Calculated properties

the third transition state in the aqueous cleavage of the Si-Ge bond of SiH-Ge at a corner of a ten-atom cage cut from silicon and capped with H, as on a (111) face, with Si elsewhere (a cluster model of SiGe) by water, 3 further explicit waters, in pure water, associative path; at this point: 2 H transfers by ωB97M-V/SMD//B3LYP-D4 → intrinsic atomic orbital charge on the central Si 0.65 e, intrinsic atomic orbital charge on the leaving Ge -0.24 e
third transition state in the aqueous cleavage of the Si-Si bond of SiH(SiH3)2-SiH3 (a cluster model of silicon) by F⁻, 2 further explicit waters, etchant at 1 mol/L, associative path; at this point: Si-O forms and H transfer by ωB97M-V/SMD//B3LYP-D4 → intrinsic atomic orbital charge on the central Si 0.72 e, intrinsic atomic orbital charge on the leaving Si -0.09 e, Si-O Wiberg bond order (forming bond) 0.27
the second intermediate in the aqueous cleavage of the Si-Si bond of SiF-Si at a corner of a ten-atom cage cut from silicon and capped with H, as on a (111) face (a cluster model of silicon) by F⁻ with NH4⁺, 3 further explicit waters, etchant at 1 mol/L, its parts already together, associative path; at this point: with the bond broken and a new group on the center by ωB97M-V/SMD//B3LYP-D4 → intrinsic atomic orbital charge on the central Si 1.16 e, intrinsic atomic orbital charge on the leaving Si -0.30 e, Si-O Wiberg bond order (new bond) 0.36
the fourth transition state in the aqueous cleavage of the Si-Si bond of SiF2-Si on an edge of a ten-atom cage cut from silicon and capped with H, as on a (100) face (a cluster model of silicon) by F⁻ with NH4⁺, 3 further explicit waters, etchant at 1 mol/L, its parts already together, associative path; at this point: H transfer by ωB97M-V/SMD//B3LYP-D4 → intrinsic atomic orbital charge on the central Si 1.67 e, intrinsic atomic orbital charge on the leaving Si -0.25 e
third transition state in the aqueous cleavage of the Si-P bond of SiF3-PH2 (a cluster model of phosphorus-doped silicon) by OH⁻, 3 further explicit waters, etchant at 1 mol/L, associative path; at this point: H transfer by ωB97M-V/SMD//B3LYP-D4 → intrinsic atomic orbital charge on the central Si 2.10 e, intrinsic atomic orbital charge on the leaving P -0.50 e
the second intermediate in the aqueous cleavage of the Si-Si bond of Si(OH)3-Si(SiH3)2GeH3 (a cluster model of SiGe) by OH⁻, 3 further explicit waters, etchant at 1 mol/L, associative path; at this point: with the bond broken and a new group on the center by ωB97M-V/SMD//B3LYP-D4 → intrinsic atomic orbital charge on the central Si 1.94 e, intrinsic atomic orbital charge on the leaving Si -0.51 e